compound; symmetry; case; theory; remark; result
MgHgI2; R-3m; -; DFT (r2SCAN); -; harmonic mean of the directional hole effective masses 1.402 mₑ
AlIn3Se10; P1; -; rev-vdW-DF2; -; "harmonic mean of the directional hole effective masses 1.181 mₑ; alloy formation enthalpy from the Cc parent compounds In2Se5 and Al2Se5 7.965 meV atom⁻¹"
MgAg2SiTeS3; Cm; -; mTASK; -; harmonic mean of the directional hole effective masses 0.863 mₑ
SnGe2SiTe5S3; P1; -; DFT (PBEsol); doubtful; harmonic mean of the directional hole effective masses 0.700 mₑ
Al4SnSiSe2; I-4; -; WC; -; "harmonic mean of the directional hole effective masses 0.486 mₑ; G_VRH 26.70 GPa; aggregate Young's modulus Y (VRH) 69.12 GPa; maximum zone-centre vibrational frequency of the computational cell 433.4 cm⁻¹; Poisson's ratio (Voigt–Reuss–Hill average) 0.295; longitudinal acoustic velocity (polycrystalline average) 5.217 km s⁻¹"
CuAsF5; C2/c; two-dimensional structure, thickness of 2 layers; r2SCAN+D3(BJ); not the ground state; "harmonic mean of the directional hole effective masses 1.441 mₑ; highest spin magnetic moment among all atomic sites 0.785 Bohr magnetons"
Ag2HgSiOSe3; Cm; -; DFT (r2SCAN); -; harmonic mean of the directional hole effective masses 0.582 mₑ
ZrSnSe4; P21/m; two-dimensional structure, thickness of 2 layers; r2SCAN+D3(BJ); -; harmonic mean of the directional hole effective masses 0.316 mₑ